{"compound": "Fr3RbCuAg3", "space_group": "No. 69", "method": "PBEsol", "transverse sound velocity vt of the polycrystalline aggregate [km/s]": 1.000, "θD from elastic constants [K]": 97.45}
{"compound": "ordered BaLaSb0.25As0.75", "space_group": "No. 38", "method": "PET-OMat-S (machine-learned potential)", "transverse sound velocity vt of the polycrystalline aggregate [km/s]": 1.639, "θD from elastic constants [K]": 165.7}
{"compound": "Mo2CoRh3Cu2", "space_group": "No. 21", "method": "r2SCAN", "transverse sound velocity vt of the polycrystalline aggregate [km/s]": 3.099, "θD from elastic constants [K]": 437.9}
{"compound": "Be2GeSiAs2P2", "space_group": "P1", "method": "r2SCAN", "transverse sound velocity vt of the polycrystalline aggregate [km/s]": 4.213, "θD from elastic constants [K]": 526.5}
{"compound": "Cs2ZnSnTe2Se2", "space_group": "No. 5", "method": "r2SCAN", "transverse sound velocity vt of the polycrystalline aggregate [km/s]": 1.427, "θD from elastic constants [K]": 143.0}
{"compound": "ordered Ag2GeS2Te0.5Se0.5", "space_group": "No. 8", "method": "PET-OMat-S (machine-learned potential)", "transverse sound velocity vt of the polycrystalline aggregate [km/s]": 1.679, "θD from elastic constants [K]": 192.5}
{"compound": "Mg8RhAu3", "space_group": "No. 12", "method": "PET-MAD-S 1.6 (machine-learned potential)", "transverse sound velocity vt of the polycrystalline aggregate [km/s]": 1.969, "θD from elastic constants [K]": 251.0}
{"compound": "ZrTi5Ge3", "space_group": "Amm2", "method": "SevenNet-l3i5 (machine-learned potential)", "transverse sound velocity vt of the polycrystalline aggregate [km/s]": 2.539, "θD from elastic constants [K]": 329.5}
{"compound": "ordered YTe0.125Se0.125S0.75", "space_group": "No. 71", "method": "PET-MAD-S 1.6 (machine-learned potential)", "transverse sound velocity vt of the polycrystalline aggregate [km/s]": 2.837, "θD from elastic constants [K]": 333.6}
{"compound": "ordered Rb0.5Na0.5PbSb0.5As0.5", "space_group": "No. 8", "method": "PET-MAD-S 1.6 (machine-learned potential)", "transverse sound velocity vt of the polycrystalline aggregate [km/s]": 1.508, "θD from elastic constants [K]": 153.6}
{"compound": "MgAg2SnTeSe3", "space_group": "No. 8", "method": "SevenNet-l3i5 (machine-learned potential)", "transverse sound velocity vt of the polycrystalline aggregate [km/s]": 1.533, "θD from elastic constants [K]": 165.9}
{"compound": "HgSiO3", "space_group": "R-3c", "method": "PBEsol", "transverse sound velocity vt of the polycrystalline aggregate [km/s]": 3.382, "θD from elastic constants [K]": 529.2}
{"compound": "RbKScSbTe4", "space_group": "No. 10", "method": "PET-OMAD-S+D3(BJ) (machine-learned potential)", "transverse sound velocity vt of the polycrystalline aggregate [km/s]": 1.996, "θD from elastic constants [K]": 207.6}
{"compound": "La2Ni4Sb2CN", "space_group": "No. 12", "method": "r2SCAN", "transverse sound velocity vt of the polycrystalline aggregate [km/s]": 2.500, "θD from elastic constants [K]": 326.5}
{"compound": "YSc2GaO", "space_group": "Cmcm", "method": "r2SCAN", "transverse sound velocity vt of the polycrystalline aggregate [km/s]": 3.590, "θD from elastic constants [K]": 450.7}
{"compound": "K2TiBr4I2", "space_group": "C2/m", "method": "PBEsol", "transverse sound velocity vt of the polycrystalline aggregate [km/s]": 0.940, "θD from elastic constants [K]": 98.11}